First-principles data

crystal, symmetry, case, functional, remark, result
orthorhombic Nb2SSi, #25, -, r2SCAN, the crystal is unstable, energy liberated by reaction with solid Al 4.58 eV per Al atom
tetragonal Al4Ga2NbZr, #99, -, r2SCAN, -, energy liberated by reaction with solid Al 0.00 eV per Al atom; first-step mass gain due to Al uptake 0.0 %
YGa2, I41/amd, -, r2SCAN, -, energy liberated by reaction with solid Al 0.00 eV per Al atom; first-step mass gain due to Al uptake 0.0 %
cubic MgNZr3, #221, "species: Al, start: crystal", r2SCAN, the crystal is unstable, energy liberated by reaction with solid Al 1.46 eV per Al atom
hexagonal Ba5BrSb3, #193, "species: Al, start: crystal", r2SCAN+rVV10, -, energy liberated by reaction with solid Al 0.00 eV per Al atom; first-step mass gain due to Al uptake 0.0 %